DFT results

orthorhombic bismuth metasilicate (space group Cmc21, no. 36)
functional: HISS
computed bandgap energy: 4.6 eV